Relaxed structures from a DFT study of Ba on Zr's site in HfZrO4 (P21)

They can include metastable forms and reference structures, such as a clean host or a free molecule. Learned potentials proposed many of the starting structures, and made any amorphous part.

A periodic cell (BaHf16O64Zr15, charge +1, net moment 1 μB), relaxed in HSE06 with forces of up to 0.18 eV/Å left:
96
Lattice="-0.0046 0 10.5321 10.0993 0 5.2652 -0.0023 10.1551 5.266" pbc="T T T"
O 2.281 0.384 1.819
Ba 1.546 2.654 2.623
O 0.16 6.391 3.837
O 3.843 3.469 3.853
O 0.09 1.239 4.006
O 5.22 1.261 3.972
O 0.028 3.951 4.196
O 2.745 0.743 4.425
O 7.934 0.729 4.553
Hf 1.083 0.007 5.426
Hf 3.663 2.18 5.524
Hf 1.131 5.172 5.453
O 2.06 3.326 5.925
O 2.105 8.193 5.892
O 7.184 3.261 5.966
O 9.917 1.248 6.447
O 4.83 6.303 6.481
O 4.963 1.157 6.612
O 4.801 3.733 6.694
O 2.382 0.977 6.979
O 7.284 0.74 7.175
O 2.139 5.776 7.208
O 7.191 5.767 7.199
Zr 6.278 2.532 7.742
Zr 1.058 2.603 7.733
Zr 1.18 7.649 7.713
Zr 6.241 7.602 7.756
Zr 8.97 0.061 8.05
Zr 3.855 5.122 8.071
Zr 8.941 5.064 8.062
Zr 3.926 10.087 8.067
O 7.933 3.257 8.607
O 2.909 8.285 8.591
O 7.919 8.353 8.604
O 2.829 3.273 8.654
O 0.198 1.299 9.117
O 5.259 1.254 9.137
O 5.211 6.339 9.12
O 0.131 6.37 9.104
O 0.124 3.844 9.265
O 5.249 3.81 9.289
O 0.207 8.882 9.299
O 5.259 8.863 9.327
O 2.861 0.702 9.747
O 7.861 0.736 9.832
O 2.821 5.865 9.802
O 7.859 5.853 9.812
Hf 4.008 2.481 10.31
Hf 3.846 7.63 10.345
Hf 8.924 7.631 10.347
Hf 8.892 2.55 10.38
Hf 1.07 5.16 10.615
Hf 6.222 5.081 10.683
Hf 6.281 10.134 10.698
O 2.208 3.328 10.774
O 7.159 3.257 11.24
O 7.25 8.341 11.241
O 2.188 8.4 11.257
O 4.855 6.369 11.719
O 4.86 1.236 11.756
O 9.904 1.297 11.822
O 9.854 6.37 11.755
O 4.741 3.789 11.929
O 4.879 8.859 11.939
O 9.902 8.888 11.925
O 9.82 3.825 11.978
O 2.131 5.699 12.426
O 7.2 0.693 12.472
O 7.157 5.792 12.458
Zr 6.222 2.476 12.984
Zr 1.141 7.635 12.991
Zr 6.264 7.656 12.994
Zr 8.847 5.096 13.33
Zr 3.916 5.3 13.25
Zr 8.914 0.023 13.361
Zr 3.887 10.104 13.37
O 2.886 8.301 13.83
O 7.832 3.285 13.91
O 7.923 8.373 13.872
O 5.237 3.816 14.438
O 5.239 6.386 14.403
O 0.188 8.907 14.543
O 5.221 8.888 14.59
O 2.808 5.838 15.014
O 7.866 5.836 15.107
Hf 3.846 7.591 15.634
Hf 8.9 7.646 15.606
Hf 8.946 2.555 15.679
Hf 6.24 5.071 16.043
Hf 1.168 10.143 15.974
Hf 6.242 10.11 15.969
O 7.225 8.322 16.514
O 9.907 6.44 17.002
O 9.807 3.934 17.068
O 4.863 8.827 17.207
O 9.905 8.936 17.194

A periodic cell (BaHf16O64Zr15), relaxed in HSE06 with forces of up to 0.11 eV/Å left:
96
Lattice="-0.0046 0 10.5321 10.0993 0 5.2652 -0.0023 10.1551 5.266" pbc="T T T"
O 2.269 0.371 1.823
Ba 1.554 2.642 2.701
O 0.163 6.392 3.837
O 3.885 3.483 3.858
O 0.064 1.207 4.022
O 5.219 1.266 3.975
O 2.748 0.737 4.424
O 7.931 0.723 4.555
Hf 1.081 -0.001 5.431
Hf 1.127 5.167 5.446
Hf 3.664 2.187 5.519
O 2.036 3.3 5.837
O 2.099 8.188 5.891
O 7.2 3.252 5.975
O 9.901 1.235 6.459
O 4.835 6.308 6.465
O 4.956 1.165 6.616
O 4.846 3.75 6.649
O 2.369 0.94 6.964
O 7.27 0.727 7.183
O 2.138 5.767 7.191
O 7.193 5.775 7.192
Zr 1.116 2.603 7.748
Zr 1.17 7.631 7.722
Zr 6.236 7.607 7.742
Zr 6.263 2.529 7.761
Zr 3.852 5.087 8.048
Zr 8.954 0.044 8.06
Zr 8.934 5.065 8.059
Zr 3.923 10.1 8.058
O 2.911 3.243 8.461
O 7.913 3.256 8.618
O 2.905 8.282 8.582
O 7.912 8.355 8.598
O 0.197 1.295 9.119
O 5.237 1.254 9.14
O 0.138 6.346 9.1
O 5.218 6.34 9.107
O 0.164 3.82 9.286
O 5.233 3.816 9.299
O 0.202 8.861 9.305
O 5.254 8.869 9.321
O 10.089 3.959 9.472
O 2.819 0.738 9.741
O 7.832 0.745 9.829
O 2.835 5.852 9.787
O 7.86 5.862 9.808
Hf 3.872 2.545 10.296
Hf 3.843 7.624 10.327
Hf 8.919 7.627 10.344
Hf 8.894 2.541 10.396
Hf 1.134 5.088 10.658
Hf 6.218 5.081 10.679
Hf 6.271 10.14 10.698
O 2.259 3.399 11.004
O 7.191 3.272 11.249
O 7.246 8.348 11.235
O 2.187 8.396 11.246
O 4.865 6.384 11.706
O 9.853 6.366 11.748
O 4.826 1.274 11.75
O 9.902 1.29 11.828
O 4.815 3.831 11.938
O 4.873 8.869 11.939
O 9.896 8.877 11.933
O 9.856 3.823 11.996
O 2.154 5.783 12.441
O 7.184 0.696 12.467
O 7.176 5.804 12.456
Zr 6.218 2.491 12.966
Zr 1.142 7.64 12.986
Zr 6.264 7.657 12.988
Zr 3.924 5.295 13.227
Zr 8.864 5.082 13.336
Zr 8.909 0.032 13.359
Zr 3.887 10.121 13.377
O 2.873 8.329 13.842
O 7.85 3.275 13.91
O 7.922 8.361 13.872
O 5.275 3.812 14.438
O 5.23 6.385 14.383
O 0.172 8.909 14.549
O 5.213 8.889 14.59
O 2.808 5.834 15.01
O 7.872 5.824 15.105
Hf 3.835 7.586 15.626
Hf 8.905 7.617 15.613
Hf 8.956 2.554 15.685
Hf 6.243 5.06 16.043
Hf 1.151 10.144 15.984
Hf 6.205 10.138 15.963
O 7.221 8.327 16.501
O 9.917 6.422 17.009
O 9.79 3.922 17.092
O 4.853 8.84 17.199
O 9.899 8.93 17.196

A periodic cell (BaHf16O64Zr15, charge -2), relaxed in HSE06 with forces of up to 0.20 eV/Å left:
96
Lattice="-0.0046 0 10.5321 10.0993 0 5.2652 -0.0023 10.1551 5.266" pbc="T T T"
O 2.174 0.259 1.872
Ba 1.285 2.53 2.582
O 0.194 6.375 3.842
O 5.242 1.292 3.896
O 7.878 0.724 4.532
O 2.812 0.796 4.513
O 2.883 5.808 4.564
Hf 3.941 2.59 5.115
Hf 1.135 0.021 5.441
Hf 6.222 0.016 5.442
Hf 1.172 5.101 5.453
O 2.165 3.256 5.901
O 2.095 8.161 5.876
O 7.211 3.217 5.978
O 9.789 1.138 6.396
O 4.849 1.266 6.498
O 4.86 6.352 6.482
O 4.881 3.83 6.66
O 2.152 0.704 7.177
O 7.182 0.684 7.205
O 2.157 5.759 7.215
O 7.226 5.804 7.214
Zr 6.243 2.536 7.734
Zr 1.19 2.554 7.744
Zr 1.192 7.633 7.722
Zr 6.234 7.624 7.735
Zr 3.847 0.024 8.071
Zr 3.87 5.098 8.062
Zr 8.93 5.07 8.066
Zr 3.863 10.129 8.09
O 2.956 3.227 8.495
O 7.918 3.237 8.594
O 2.92 8.27 8.598
O 7.912 8.346 8.6
O 0.179 1.279 9.125
O 5.202 1.28 9.119
O 0.173 6.346 9.104
O 5.238 6.363 9.119
O 10.092 1.12 9.317
O 0.242 3.81 9.287
O 5.266 3.837 9.306
O 0.209 8.836 9.308
O 5.234 8.899 9.327
O 10.076 3.94 9.503
O 2.825 0.759 9.82
O 7.772 0.754 9.814
O 2.864 5.853 9.796
O 7.887 5.857 9.819
Hf 3.896 2.573 10.33
Hf 8.879 2.521 10.407
Hf 3.859 7.614 10.36
Hf 8.915 7.609 10.357
Hf 6.171 0.01 10.715
Hf 1.165 5.102 10.685
Hf 6.232 5.102 10.706
O 2.312 3.455 11.034
O 2.178 8.361 11.224
O 7.227 8.355 11.234
O 7.24 3.312 11.266
O 9.888 6.33 11.74
O 4.89 6.385 11.729
O 4.809 1.299 11.773
O 9.875 1.295 11.816
O 4.923 3.855 11.928
O 9.878 8.828 11.941
O 4.853 8.902 11.946
O 9.947 3.81 12.001
O 7.183 0.724 12.454
O 2.185 5.822 12.461
O 7.227 5.82 12.472
Zr 6.222 2.578 13.031
Zr 1.167 7.643 12.986
Zr 6.228 7.651 12.993
Zr 8.89 0.042 13.343
Zr 3.912 5.132 13.335
Zr 8.931 5.069 13.322
Zr 8.892 10.144 13.334
O 7.985 3.222 13.856
O 3.272 3.383 13.944
O 2.875 8.347 13.861
O 7.917 8.333 13.881
O 5.251 6.396 14.402
O 5.469 3.854 14.59
O 0.153 8.89 14.558
O 5.217 8.911 14.582
O 7.937 5.805 15.108
Hf 8.944 2.555 15.64
Hf 3.857 7.606 15.623
Hf 8.924 7.619 15.627
Hf 6.263 5.092 15.989
Hf 1.137 10.104 15.957
O 7.216 8.342 16.496
O 9.744 3.948 17.036
O 9.929 6.424 17.02
O 4.839 8.874 17.207
O 9.894 8.926 17.193

A periodic cell (BaHf16O64Zr15, charge -1, net moment 1 μB), relaxed in HSE06 with forces of up to 0.26 eV/Å left:
96
Lattice="-0.0046 0 10.5321 10.0993 0 5.2652 -0.0023 10.1551 5.266" pbc="T T T"
O 2.182 0.276 1.885
Ba 1.343 2.558 2.618
O 0.198 6.385 3.847
O 5.26 1.274 3.919
O 0.02 1.153 4.045
O 7.906 0.722 4.549
O 2.819 0.787 4.523
O 2.888 5.76 4.531
Hf 3.927 2.501 5.232
Hf 1.13 0.021 5.447
Hf 6.242 0.004 5.439
Hf 1.162 5.125 5.457
O 2.152 3.25 5.847
O 2.096 8.16 5.873
O 7.18 3.233 5.955
O 9.836 1.19 6.434
O 4.864 1.237 6.526
O 4.856 6.338 6.476
O 4.873 3.81 6.684
O 2.164 0.718 7.172
O 7.205 0.698 7.198
O 2.157 5.76 7.208
O 7.213 5.795 7.198
Zr 1.172 2.552 7.748
Zr 1.185 7.639 7.721
Zr 6.235 7.623 7.735
Zr 6.25 2.529 7.755
Zr 8.915 0.012 8.073
Zr 3.864 5.098 8.068
Zr 8.931 5.078 8.067
Zr 3.879 10.12 8.09
O 2.937 3.228 8.489
O 7.92 3.245 8.589
O 2.918 8.27 8.592
O 7.915 8.348 8.597
O 0.175 1.295 9.13
O 5.202 1.268 9.118
O 0.163 6.35 9.103
O 5.235 6.357 9.119
O 0.211 3.812 9.288
O 5.259 3.827 9.31
O 0.211 8.85 9.306
O 5.242 8.887 9.324
O 10.083 3.951 9.495
O 2.826 0.745 9.818
O 7.785 0.76 9.814
O 2.857 5.85 9.802
O 7.889 5.862 9.808
Hf 3.889 2.563 10.318
Hf 3.853 7.624 10.348
Hf 8.883 2.53 10.407
Hf 8.921 7.621 10.352
Hf 6.179 0.003 10.709
Hf 1.149 5.098 10.672
Hf 6.236 5.103 10.695
O 2.3 3.439 11.037
O 2.178 8.361 11.229
O 7.233 8.351 11.231
O 7.234 3.305 11.261
O 9.878 6.344 11.746
O 4.879 6.397 11.726
O 4.808 1.299 11.768
O 9.872 1.298 11.819
O 4.923 3.88 11.925
O 4.864 8.901 11.946
O 9.881 8.852 11.934
O 9.941 3.817 12.001
O 7.177 0.726 12.459
O 2.168 5.789 12.465
O 7.216 5.826 12.462
Zr 6.208 2.551 13.007
Zr 1.154 7.65 12.983
Zr 6.249 7.665 12.992
Zr 8.893 0.042 13.346
Zr 8.912 5.077 13.325
Zr 3.931 5.232 13.266
Zr 3.842 10.152 13.347
O 3.449 3.275 13.881
O 7.911 3.26 13.884
O 2.886 8.308 13.851
O 7.924 8.35 13.882
O 5.257 6.387 14.388
O 5.297 3.815 14.589
O 0.165 8.902 14.551
O 5.214 8.897 14.59
O 7.914 5.816 15.107
Hf 3.852 7.592 15.626
Hf 8.921 7.626 15.626
Hf 8.942 2.56 15.654
Hf 6.257 5.087 16.005
Hf 1.138 10.119 15.967
O 7.218 8.346 16.499
O 9.926 6.423 17.02
O 9.755 3.937 17.058
O 4.839 8.868 17.206
O 9.892 8.931 17.189

A periodic cell (BaHf16O64Zr15, charge +4), relaxed in DD-RSH-CAM with forces of up to 0.13 eV/Å left:
96
Lattice="-0.0046 0 10.5321 10.0993 0 5.2652 -0.0023 10.1551 5.266" pbc="T T T"
Ba 1.525 2.694 2.671
O 0.092 6.38 3.797
O 5.273 1.267 3.919
O 3.876 3.543 3.859
O 0.08 1.254 4.033
O 0.013 3.968 4.247
O 2.739 0.833 4.346
Hf 1.108 0.019 5.412
Hf 3.684 2.248 5.513
Hf 1.129 5.202 5.466
O 7.247 3.322 6.003
O 2.116 3.404 5.982
O 2.089 8.205 6
O 5.039 1.189 6.504
O 9.873 1.26 6.511
O 4.82 6.303 6.479
O 4.824 3.733 6.696
O 2.487 1.05 6.956
O 7.262 0.743 7.182
O 2.143 5.795 7.233
O 7.199 5.796 7.187
Zr 6.325 2.549 7.716
Zr 1.169 7.638 7.741
Zr 1.128 2.635 7.759
Zr 6.254 7.582 7.778
Zr 8.942 0.098 8.089
Zr 8.908 5.023 8.065
Zr 3.833 5.074 8.073
Zr 4.052 10.122 8.136
O 7.966 3.255 8.612
O 2.835 8.449 8.642
O 7.852 8.434 8.632
O 2.826 3.259 8.873
O 0.246 1.284 9.131
O 5.113 1.291 9.113
O 0.071 6.389 9.101
O 5.132 6.364 9.107
O 5.342 3.863 9.249
O 0.198 3.844 9.317
O 0.184 8.9 9.328
O 5.233 8.884 9.342
O 7.8 0.817 9.812
O 2.77 5.875 9.81
O 7.803 5.897 9.763
Hf 4.146 2.599 10.319
Hf 3.81 7.625 10.331
Hf 8.868 7.593 10.341
Hf 8.899 2.559 10.425
Hf 0.981 5.276 10.588
Hf 6.211 5.144 10.686
Hf 6.368 10.127 10.664
O 2.401 1.559 10.995
O 7.151 3.334 11.26
O 7.253 8.348 11.265
O 2.218 8.434 11.36
O 4.938 1.257 11.739
O 4.839 6.396 11.731
O 9.85 6.377 11.744
O 9.985 1.311 11.835
O 4.643 3.836 11.882
O 4.907 8.842 11.924
O 2.457 0.595 12.049
O 9.853 3.828 12.027
O 9.894 8.909 11.964
O 7.268 0.765 12.441
O 2.107 5.739 12.386
O 7.171 5.825 12.449
Zr 6.275 2.498 12.973
Zr 1 7.62 12.956
Zr 6.279 7.643 13.026
Zr 4.041 10.131 13.157
Zr 8.918 0.056 13.342
Zr 8.831 5.082 13.32
Zr 3.881 5.344 13.257
O 7.867 3.304 13.936
O 7.886 8.443 13.896
O 2.758 8.52 13.977
O 5.269 3.846 14.404
O 5.174 6.431 14.405
O 0.111 8.863 14.539
O 5.201 8.914 14.573
O 2.656 9.778 14.65
O 2.744 5.97 14.961
O 7.977 0.775 15.085
O 7.823 5.887 15.076
Hf 8.836 7.69 15.584
Hf 8.979 2.576 15.693
Hf 3.862 7.624 15.732
Hf 6.241 5.091 16.038
Hf 0.967 10.074 15.964
Hf 6.249 10.102 15.963
O 7.203 8.358 16.541
O 9.858 6.486 16.978
O 9.916 3.968 17.064
O 4.869 8.845 17.25
O 9.888 8.959 17.191

A periodic cell (BaHf16O64Zr15, charge +3, net moment 1 μB), relaxed in DD-RSH-CAM with forces of up to 0.13 eV/Å left:
96
Lattice="-0.0046 0 10.5321 10.0993 0 5.2652 -0.0023 10.1551 5.266" pbc="T T T"
Ba 1.537 2.582 2.605
O 0.153 6.38 3.834
O 3.813 3.491 3.862
O 0.067 1.198 3.963
O 5.231 1.254 4.013
O 0.074 3.915 4.17
O 2.712 0.787 4.296
O 7.941 0.725 4.544
Hf 1.135 5.166 5.444
Hf 3.677 2.181 5.531
O 7.186 3.252 5.995
O 2.104 3.373 5.972
O 2.293 8.634 6.1
O 9.978 1.256 6.405
O 4.891 6.283 6.456
O 4.968 1.153 6.629
O 4.807 3.721 6.704
O 2.403 0.989 6.917
O 2.284 9.837 6.889
O 2.214 5.948 7.128
O 7.315 0.77 7.17
O 7.238 5.769 7.171
Zr 1.061 2.61 7.704
Zr 6.265 2.529 7.766
Zr 6.284 7.541 7.759
Zr 1.139 7.655 7.8
Zr 8.949 0.019 8.045
Zr 8.959 5.041 8.062
Zr 3.841 5.128 8.053
Zr 4.06 10.01 8.182
O 7.916 3.284 8.625
O 7.901 8.362 8.61
O 2.795 3.327 8.665
O 2.918 8.281 8.674
O 0.129 1.294 9.033
O 5.196 6.327 9.104
O 0.124 6.353 9.087
O 5.219 1.242 9.158
O 0.103 3.826 9.258
O 5.242 3.803 9.287
O 0.203 8.853 9.321
O 5.269 8.855 9.364
O 2.775 0.788 9.737
O 7.831 0.752 9.824
O 2.799 5.863 9.787
O 7.85 5.859 9.794
Hf 3.99 2.498 10.297
Hf 8.884 2.535 10.357
Hf 3.834 7.59 10.379
Hf 8.898 7.602 10.354
Hf 1.013 0.058 10.497
Hf 1.06 5.143 10.606
Hf 6.227 5.064 10.673
Hf 6.309 10.147 10.737
Hf 1.086 10.152 10.686
O 2.196 3.333 10.806
O 7.164 3.256 11.258
O 2.218 8.426 11.311
O 7.261 8.363 11.261
O 4.873 6.347 11.723
O 9.905 6.384 11.747
O 4.743 1.223 11.816
O 9.914 1.294 11.775
O 4.747 3.791 11.93
O 9.925 8.877 11.9
O 9.833 3.835 11.968
O 4.886 8.849 11.988
O 2.149 5.72 12.419
O 7.188 5.817 12.43
O 7.152 0.729 12.469
Zr 6.187 2.509 12.979
Zr 1.149 7.618 12.986
Zr 6.285 7.645 12.984
Zr 3.913 5.296 13.239
Zr 8.845 0 13.299
Zr 8.836 5.08 13.321
Zr 3.869 10.095 13.381
O 7.776 3.326 13.935
O 7.926 8.384 13.879
O 2.819 8.373 13.951
O 5.197 3.824 14.444
O 5.224 6.402 14.387
O 0.146 8.881 14.533
O 5.219 8.889 14.613
O 2.785 5.948 15.02
O 7.858 5.851 15.09
Hf 3.967 7.571 15.623
Hf 8.884 7.628 15.623
Hf 8.912 2.567 15.664
Hf 6.272 5.032 16.037
Hf 6.23 10.124 15.983
O 7.253 8.368 16.532
O 9.932 6.436 16.989
O 9.81 3.925 17.068
O 4.912 8.798 17.249
O 9.924 8.935 17.202

A periodic cell (BaHf16O64Zr15, charge +2), relaxed in DD-RSH-CAM with forces of up to 0.12 eV/Å left:
96
Lattice="-0.0046 0 10.5321 10.0993 0 5.2652 -0.0023 10.1551 5.266" pbc="T T T"
Ba 1.537 2.578 2.678
O 0.16 6.381 3.836
O 3.852 3.497 3.856
O 0.039 1.163 3.984
O 5.228 1.259 4.019
O 0.03 3.923 4.183
O 2.716 0.768 4.298
O 7.937 0.716 4.548
Hf 1.13 5.161 5.436
Hf 3.678 2.182 5.521
O 2.074 3.336 5.869
O 7.193 3.238 6.002
O 2.287 8.635 6.097
O 9.962 1.245 6.419
O 4.895 6.287 6.439
O 4.959 1.16 6.635
O 4.842 3.736 6.664
O 2.395 0.966 6.904
O 2.289 9.841 6.877
O 2.211 5.935 7.112
O 7.297 0.754 7.181
O 7.238 5.775 7.168
Zr 1.114 2.61 7.719
Zr 6.278 7.547 7.746
Zr 6.248 2.524 7.788
Zr 1.13 7.63 7.807
Zr 3.84 5.101 8.031
Zr 8.933 0.003 8.052
Zr 8.954 5.042 8.061
Zr 4.057 10.022 8.172
O 2.863 3.311 8.481
O 7.893 3.285 8.634
O 7.897 8.36 8.602
O 2.915 8.274 8.658
O 0.122 1.292 9.034
O 0.129 6.33 9.084
O 5.206 6.331 9.093
O 5.187 1.246 9.165
O 0.147 3.801 9.283
O 5.223 3.811 9.296
O 0.2 8.83 9.327
O 5.264 8.863 9.356
O 2.728 0.832 9.723
O 7.798 0.766 9.818
O 2.814 5.848 9.775
O 7.856 5.866 9.792
Hf 3.853 2.57 10.289
Hf 8.881 2.527 10.37
Hf 3.83 7.584 10.36
Hf 8.896 7.6 10.351
Hf 0.997 0.062 10.506
Hf 1.127 5.063 10.655
Hf 6.226 5.063 10.667
Hf 1.078 10.143 10.693
Hf 6.3 10.152 10.739
O 2.263 3.41 11.05
O 7.198 3.268 11.269
O 2.217 8.426 11.299
O 7.258 8.367 11.255
O 4.887 6.362 11.707
O 9.903 6.382 11.742
O 4.717 1.255 11.818
O 9.905 1.286 11.783
O 4.828 3.833 11.938
O 9.921 8.869 11.91
O 9.869 3.835 11.989
O 4.882 8.859 11.987
O 2.18 5.813 12.428
O 7.206 5.826 12.43
O 7.139 0.728 12.465
Zr 6.189 2.521 12.964
Zr 1.151 7.623 12.98
Zr 6.286 7.646 12.977
Zr 3.923 5.291 13.211
Zr 8.84 0.009 13.297
Zr 8.852 5.067 13.328
Zr 3.869 10.112 13.386
O 7.798 3.315 13.937
O 7.928 8.369 13.879
O 2.808 8.398 13.963
O 5.232 3.825 14.441
O 5.214 6.403 14.364
O 0.133 8.885 14.539
O 5.214 8.89 14.611
O 2.788 5.94 15.017
O 7.861 5.836 15.09
Hf 3.959 7.564 15.611
Hf 8.89 7.598 15.633
Hf 8.92 2.567 15.673
Hf 6.276 5.016 16.041
Hf 6.195 10.15 15.977
O 7.25 8.37 16.519
O 9.944 6.417 16.998
O 9.785 3.913 17.088
O 4.903 8.809 17.239
O 9.918 8.928 17.205

A periodic cell (BaHf16O64Zr15, charge +1, net moment 1 μB), relaxed in DD-RSH-CAM with forces of up to 0.33 eV/Å left:
96
Lattice="-0.0046 0 10.5321 10.0993 0 5.2652 -0.0023 10.1551 5.266" pbc="T T T"
O 2.314 0.421 1.792
Ba 1.529 2.642 2.638
O 0.14 6.384 3.82
O 5.211 1.246 3.942
O 3.848 3.483 3.865
O 0.072 1.22 3.998
O 0.012 3.945 4.213
O 2.735 0.761 4.416
O 7.917 0.752 4.538
Hf 3.665 2.175 5.523
Hf 1.134 5.159 5.452
O 2.077 3.336 5.934
O 2.122 8.21 5.91
O 7.201 3.276 5.984
O 9.925 1.236 6.435
O 4.842 6.291 6.463
O 4.975 1.146 6.59
O 4.822 3.724 6.705
O 2.403 0.986 6.972
O 7.301 0.757 7.161
O 2.156 5.794 7.19
O 7.209 5.786 7.185
Zr 6.287 2.518 7.741
Zr 1.082 2.594 7.746
Zr 1.183 7.634 7.718
Zr 6.242 7.59 7.765
Zr 8.963 0.048 8.049
Zr 8.931 5.049 8.065
Zr 3.846 5.099 8.065
Zr 3.922 10.078 8.064
O 7.915 3.275 8.625
O 2.884 8.314 8.606
O 7.895 8.378 8.621
O 2.822 3.291 8.663
O 5.243 1.25 9.115
O 0.188 1.293 9.107
O 5.189 6.327 9.101
O 0.112 6.356 9.089
O 0.119 3.833 9.283
O 5.245 3.799 9.299
O 0.191 8.867 9.318
O 5.244 8.851 9.346
O 2.847 0.723 9.728
O 7.837 0.76 9.817
O 2.794 5.883 9.782
O 7.839 5.875 9.797
Hf 4.008 2.465 10.295
Hf 3.834 7.618 10.342
Hf 8.889 2.534 10.391
Hf 8.92 7.622 10.35
Hf 1.057 5.169 10.611
Hf 6.226 5.072 10.678
Hf 6.287 10.122 10.69
Hf 1.086 10.152 10.689
O 2.219 3.349 10.807
O 7.18 3.282 11.258
O 2.2 8.413 11.27
O 7.268 8.36 11.26
O 4.887 1.229 11.735
O 4.86 6.354 11.705
O 9.868 6.362 11.738
O 9.928 1.292 11.813
O 4.75 3.778 11.938
O 9.922 8.88 11.95
O 9.843 3.817 12.001
O 4.894 8.845 11.959
O 2.143 5.721 12.409
O 7.175 5.813 12.443
O 7.229 0.718 12.453
Zr 6.223 2.468 12.983
Zr 1.143 7.627 12.998
Zr 6.268 7.645 12.998
Zr 3.912 5.29 13.236
Zr 8.84 5.075 13.325
Zr 8.914 0.018 13.359
Zr 3.885 10.093 13.361
O 2.862 8.325 13.846
O 7.814 3.305 13.922
O 7.9 8.398 13.889
O 5.242 3.805 14.445
O 5.217 6.382 14.375
O 0.171 8.898 14.562
O 5.201 8.884 14.608
O 2.79 5.849 14.995
O 7.85 5.854 15.093
Hf 3.84 7.578 15.634
Hf 8.889 7.637 15.609
Hf 8.944 2.546 15.683
Hf 6.249 5.061 16.043
Hf 1.178 10.132 15.976
Hf 6.247 10.099 15.968
O 7.239 8.339 16.533
O 9.918 6.446 16.985
O 9.81 3.939 17.08
O 4.878 8.818 17.229
O 9.923 8.936 17.217

A periodic cell (BaHf16O64Zr15), relaxed in DD-RSH-CAM with forces of up to 0.23 eV/Å left:
96
Lattice="-0.0046 0 10.5321 10.0993 0 5.2652 -0.0023 10.1551 5.266" pbc="T T T"
O 2.301 0.403 1.796
Ba 1.538 2.628 2.705
O 0.146 6.383 3.82
O 5.206 1.252 3.949
O 3.892 3.499 3.873
O 0.047 1.186 4.013
O 2.739 0.75 4.416
O 7.912 0.744 4.54
Hf 1.131 5.155 5.444
Hf 3.663 2.179 5.517
O 2.051 3.309 5.849
O 2.115 8.204 5.907
O 7.212 3.264 5.993
O 9.908 1.221 6.444
O 4.848 6.298 6.448
O 4.965 1.155 6.596
O 4.859 3.741 6.673
O 2.386 0.956 6.957
O 7.284 0.745 7.171
O 2.157 5.785 7.172
O 7.212 5.794 7.18
Zr 1.174 7.615 7.727
Zr 6.24 7.598 7.749
Zr 6.267 2.514 7.766
Zr 1.122 2.59 7.753
Zr 3.849 5.076 8.042
Zr 8.947 0.03 8.056
Zr 8.927 5.051 8.06
Zr 3.919 10.089 8.056
O 2.891 3.266 8.479
O 7.893 3.278 8.633
O 2.884 8.307 8.595
O 7.89 8.376 8.614
O 0.181 1.286 9.105
O 5.217 1.25 9.121
O 0.118 6.332 9.082
O 5.201 6.334 9.088
O 0.159 3.806 9.299
O 5.22 3.809 9.316
O 0.188 8.843 9.323
O 5.24 8.859 9.34
O 10.076 3.951 9.484
O 2.801 0.76 9.723
O 7.807 0.771 9.811
O 2.813 5.872 9.764
O 7.843 5.88 9.794
Hf 3.867 2.534 10.297
Hf 3.832 7.615 10.327
Hf 8.915 7.616 10.348
Hf 8.888 2.526 10.399
Hf 1.135 5.083 10.652
Hf 6.224 5.069 10.676
Hf 1.081 10.144 10.693
Hf 6.276 10.129 10.693
O 2.288 3.43 11.033
O 7.213 3.292 11.266
O 2.201 8.414 11.258
O 7.265 8.366 11.254
O 4.85 1.27 11.735
O 4.872 6.37 11.69
O 9.867 6.358 11.732
O 9.917 1.285 11.818
O 4.84 3.826 11.958
O 9.873 3.816 12.013
O 4.891 8.857 11.962
O 9.916 8.867 11.958
O 7.212 0.718 12.449
O 2.172 5.813 12.42
O 7.193 5.825 12.443
Zr 6.222 2.483 12.97
Zr 1.144 7.63 12.99
Zr 6.268 7.647 12.992
Zr 3.921 5.286 13.21
Zr 8.857 5.066 13.33
Zr 8.906 0.023 13.357
Zr 3.883 10.114 13.37
O 7.836 3.295 13.923
O 2.848 8.354 13.858
O 7.902 8.383 13.887
O 5.207 6.381 14.353
O 5.283 3.8 14.452
O 0.154 8.899 14.568
O 5.192 8.886 14.609
O 2.791 5.845 14.991
O 7.854 5.839 15.092
Hf 3.828 7.573 15.623
Hf 8.899 7.605 15.618
Hf 8.95 2.544 15.688
Hf 6.254 5.048 16.047
Hf 1.161 10.131 15.983
Hf 6.21 10.129 15.963
O 7.237 8.344 16.518
O 9.933 6.421 16.991
O 9.795 3.922 17.1
O 4.869 8.833 17.221
O 9.917 8.928 17.217
